First-principles data

PaPd6Pb (P4/mmm) by DFT (r2SCAN) → volume per atom 17 Å³ per atom
PdHfO4 (P2/c) by DFT (r2SCAN) → heat of formation -2.0 eV/atom
BaAl4O7 (Pnma) by DFT (r2SCAN) → shear modulus 35 GPa, elastic modulus (E) 81 GPa
TaNi5BiSe (Cmmm) by r2SCAN+rVV10 → volume per atom 16 Å³ per atom
TiMo3C3 (Pm-3m) by DFT (r2SCAN) → density 7.88 g cm⁻³, cohesive energy per atom 6.66 eV/atom, DOS(E_F) 0.454 per eV per atom
Mg5Zn14ScO(OH)20F19 (P1) by DFT (r2SCAN) → K_0 105 GPa
Ru7Nb3O20 (Cmm2) by DFT (r2SCAN) → K_0 233 GPa
HfZr2CTe (Pnma) by DFT (r2SCAN) → heat of formation -0.7 eV/atom
Be2InTaN4 (I-42m), (110) surface by r2SCAN+rVV10 → IP 5.9 eV
LiSi8As3 (P21/m), (001) surface by DFT (r2SCAN) (remark: on (001), O next to Li, H to As) → dissociative chemisorption energy of H2O with fragments on neighbouring sites at the r²SCAN level -1.32 eV
CaY4Bi4Te (I4/mmm) by DFT (r2SCAN) → density 7.12 g cm⁻³, energy relative to the most stable decomposition products 17 meV atom⁻¹, cohesive energy per atom 4.27 eV/atom, DOS(E_F) 0.08 per eV per atom
Ga4Sb3Se4 (P312) by optB86b-vdW → density 4.91 g cm⁻³, energy relative to the most stable decomposition products 60 meV atom⁻¹